First-principles data

H_i in a-In-Al-O (In:Al = 2:1); HSE06 (remark: a learned potential made the glass; not checked against measurements; leaves out levels buried in the valence band; some of its traps are shallow in r2SCAN, and may ionise in a larger cell); σ across sites of the filled Kohn–Sham defect level (charge -1), hydroxyl with a trapped electron pair 0.43 eV
H_O (one H on an O site) in amorphous Al-Sn-Zn oxide with Al:Sn:Zn = 1:2:4; r²SCAN (remark: a learned potential made the glass; not checked against measurements; leaves out levels buried in the valence band; some of its traps are shallow in r2SCAN, and may ionise in a larger cell); SD over sites of the filled KS defect level, q = -1 0.19 eV
O vacancy in amorphous In–Hf–Zn–O with a cation ratio In:Hf:Zn of 3:1:2; r²SCAN (remark: a learned potential made the glass; probably too shallow; leaves out levels buried in the valence band; some of its traps are shallow in r2SCAN, and may ionise in a larger cell); SD over sites of the filled KS defect level, q = 0 0.37 eV
oxygen vacancy (V_O) in amorphous indium germanium oxide with In:Ge = 5:1; HISS (remark: a learned potential made the glass; leaves out levels buried in the valence band; some of its traps are shallow in r2SCAN, and may ionise in a larger cell); SD over sites of the filled KS defect level, q = 0 0.61 eV
H_i in a-In-Mg-O (In:Mg = 5:1); HSE06 (relaxed in HSE06) (remark: a learned potential made the glass; not checked against measurements; leaves out levels buried in the valence band; some of its traps are shallow in r2SCAN, and may ionise in a larger cell); σ across sites of the filled Kohn–Sham defect level (charge -1), hydroxyl with a trapped electron pair 0.33 eV